First-principles data

DFT (LDA) gives monoclinic (P21/c) HfO2 with Ce on 6.25% of the cation sites, with the dopants filling adjacent cation planes in turn, normal to the polar phase's c axis (stress-free, Hf30Ce2O64 cell) a smallest pseudocubic lattice constant of 5.077 Å, an intermediate pseudocubic lattice parameter of 5.165 Å and a largest pseudocubic lattice parameter of 5.239 Å.
PBEsol with a finer k-mesh on r2SCAN+rVV10 geometries predicts that an MFM capacitor at 0 V (ferroelectric: tetragonal P4mm PbZr0.5Ti0.5O3 (001), both electrodes: Pt (001)) (17 cation planes thick, ending in PbO, ordered alloy, fcc Pt strained to fit the film, abrupt single-domain model) (remark: the same calculation in HSE06 missed its lab check) has an electron Schottky barrier height with polarization pointing away from the interface of 1.63 eV, an electron barrier height for polarization directed toward the interface of 1.23 eV, a hole barrier height for polarization directed away from the interface of 0.76 eV and a hole Schottky barrier height with polarization pointing toward the interface of 1.17 eV.